crystal, system, theory, remark, "log k (base 10, k in s⁻¹) for the surface reaction from the adsorbed state at 250 °C"
amorphous SiO2 with 4.1 OH per nm², "reaction [C2H3O2]* + Hf(MeCp)2Me(OMe) → Me* + [C2H3O2]Hf(MeCp)2(OMe) (Hf(MeCp)2Me(OMe) = methoxo(methyl)bis(methylcyclopentadienyl)hafnium) at a full inhibitor layer of acetic acid (bound by AcOH + OH* → C2H3O2* + H2O; 3.4 per nm²), 1.45 nm² cell, gas at 10 Pa", transition-state theory on optB88-vdW//r²SCAN+rVV10, not checked against measurements; an unconfirmed saddle; one patch of a glass that a learned potential made; the slab has a lower form; with estimated vibrations, -6.8